Computed values

crystal & symmetry & functional & remark & energy of mixing from Co2PtPdSi2 and Co2IrPdSi2 in the P-4m2 structure [meV/atom] \\
\hline
Co4IrPtPd2Si4 & I-42m & hybrid DFT (HSE06) & doubtful: it includes the strain energy of another functional's geometry & -2.650 \\